Calculated properties

Crystal	System	Method	Remark	ΔI_IR gained per cell (equal-height single line) [km/mol]
α-cristobalite SiO2(101) slab bearing 4.9 single silanols (≡Si-OH) per square nanometer of surface	gain peak (mostly the antisymmetric deformation of CH3 bonded to N) in the infrared difference spectrum (after less before, reacting groups only, field normal to the surface, 20 cm-1 line width) of the step O-H* + HfCp(NMe2)3 → O-Hf(NMe2)3* + CpH, 1.6 nm² cell	r²SCAN+rVV10	not checked against measurements; the product may have lower forms	15
Si(001)-(2×1) surface covered with adsorbed hydrogen	gain peak (mostly the Si-H stretch of SiH bonded to two Si and Sn) in the infrared difference spectrum (after less before, reacting groups only, field normal to the surface, 20 cm-1 line width) of the step H* + H* → H2(g) (at neighbouring atoms of two dimers in one row (Si-H and Sn-H)), 2.4 nm² cell	r²SCAN+rVV10	not checked against measurements; the product may have lower forms	15